## CdMnTe2 (space group R3m, No. 160), at 1.5 GPa
DFT (PBEsol) results
magnetic moment: 1.2 μ_B/atom

## FeLi3 (space group Pm-3m, No. 221)
DFT (PBEsol) results
magnetic moment: 0.6 μ_B/atom

## MnPS3, sheet, -1.5% biaxial strain in its plane
DFT (PBE) results
magnetic moment: 1.0 μ_B/atom

## SrFe2HfO6 (space group P4/mmm, No. 123)
DFT (LDA) results
magnetic moment: 0.3 μ_B/atom

## Ti3Fe5 (space group Im-3m, No. 229)
DFT (r2SCAN) results
remark: doubtful
magnetic moment: 0.7 μ_B/atom

## rutile vanadium dioxide (space group P4_2/mnm, No. 136), +0.8% biaxial strain in the (001) plane
DFT (PBEsol) results
magnetic moment: 0.3 μ_B/atom

## MnAgAl2 (space group P4/mmm, No. 123)
DFT (r2SCAN) results
magnetic moment: 0.7 μ_B/atom

## Fe2Co3Ag3 (space group P4mm), +0.75% uniaxial strain along [001]
DFT (LDA) results
magnetic moment: 1.2 μ_B/atom

## TiAl (space group P-6m2)
WC results
remark: doubtful
magnetic moment: 0.0 μ_B/atom

## chromium sulfur bromide, two-dimensional (2D) nanosheet
DFT (PBE) results
magnetic moment: 1.0 μ_B/atom

## ZnCo3C (space group Pm-3m)
TPSS results
magnetic moment: 0.2 μ_B/atom

## CoNi3B2 (space group Fmm2, No. 42), -1% uniaxial strain along [001]
DFT (PBEsol) results
magnetic moment: 0.1 μ_B/atom

## FeCo3PtNi3 (space group P-4m2, No. 115), +1.6% uniaxial strain along [001], other dimensions held
DFT (PBE) results
magnetic moment: 1.3 μ_B/atom

## Sr3VMnO8 (space group R3m, No. 160)
hybrid DFT (HSE06) results
magnetic moment: 0.2 μ_B/atom

## CuInCr2Se6 (space group R3, No. 146)
LAK results
magnetic moment: 0.4 μ_B/atom

## RuFe5Pt2 (space group Cmmm, No. 65), +2.25% shear strain between [100] and [010]
DFT (r2SCAN) results
magnetic moment: 2.1 μ_B/atom